Computed values

compound & space group & case & functional & remark & result \\
\hline
Ca$_{5}$Mg & P4/mmm, #123 & - & TM & - & density of states within about 0.4 eV of the Fermi level 1.075 states/eV per atom \\
Sr$_{3}$AuSn$_{3}$ & P$\bar{1}$, #2 & - & SOGGA & - & density of states within about 0.4 eV of the Fermi level 0.344 states/eV per atom \\
A15 Ta$_{3}$Au & - & Nb replacing Au, 1 in 8 & r²SCAN+SOC & - & density of states within about 0.4 eV of the Fermi level 0.948 states/eV per atom \\
HfPd$_{2}$In & P4/mmm, #123 & neutral Hf on the Pd site, 32-atom cell & DFT-HSE06 & - & density of states within about 0.4 eV of the Fermi level 0.391 states/eV per atom \\
MgTiPdIn & P4mm, #99 & Ge replacing In, 1 in 8 & vdW-DF-C09 & - & density of states within about 0.4 eV of the Fermi level 0.781 states/eV per atom \\
Mn$_{3}$Fe$_{3}$Ge$_{2}$ & P$\bar{6}$m2, #187 & In replacing Ge (site 1 of 2), 1 in 6 & DFT-r2SCAN & - & density of states within about 0.4 eV of the Fermi level 0.675 states/eV per atom; spin polarisation near the Fermi level -36.74 %; net spin moment of the cell 54.83 μB; largest spin moment on one atom 3.542 μB \\
Ni$_{3}$Cu$_{3}$Sn$_{2}$ & Pmmm, #47 & neutral Sn on the Ni site (next to 4 Cu, 4 Ni and 4 Sn), 32-atom cell & DFT-r2SCAN & - & density of states within about 0.4 eV of the Fermi level 0.438 states/eV per atom \\
η-Fe$_{5}$Si$_{3}$ & - & Ru replacing Fe (8-fold site), 1 in 20 & DFT-PBEsol & - & density of states within about 0.4 eV of the Fermi level 0.906 states/eV per atom; spin polarisation near the Fermi level -33.07 %; net spin moment of the cell 28.23 μB; largest spin moment on one atom 1.747 μB \\
LaScGa$_{2}$ & P4/mmm, #123 & neutral La on the Ga site, 32-atom cell & r²SCAN+SOC & - & density of states within about 0.4 eV of the Fermi level 0.668 states/eV per atom \\
Co$_{6}$BGe$_{2}$ & P$\bar{6}$2m, #189 & neutral B on the Ge site, 27-atom cell & DFT-HSE06 & doubtful: the cells may be in different spin or electronic states, so their differences needn't come from the stated change & density of states within about 0.4 eV of the Fermi level 0.191 states/eV per atom; spin polarisation near the Fermi level -21.63 % \\
RuCo$_{6}$ & R$\bar{3}$m, #166 & - & SOGGA & - & density of states within about 0.4 eV of the Fermi level 1.267 states/eV per atom; spin polarisation near the Fermi level -43.15 %; largest spin moment on one atom 1.651 μB \\
HfTi$_{3}$C$_{2}$ & P$\bar{3}$m1, #164 & Mn replacing Hf, 25% Mn & mBEEF & - & density of states within about 0.4 eV of the Fermi level 0.752 states/eV per atom; spin polarisation near the Fermi level -0.61 %; net spin moment of the cell 3.003 μB; largest spin moment on one atom 2.792 μB \\